Simulation summary

rhombohedral CsGeCl3 (R3m), gap: HSE06, wavelength: 589, thickness: 500; r²SCAN+rVV10; calculated Kane energy parameter of the lowest vertical band-to-band transition 5.56 eV